Computed values

Q: What does r2SCAN give for Cu₂P (Fm3̄m, No. 225)?
A: The atomic volume is 13.5 Å3/atom.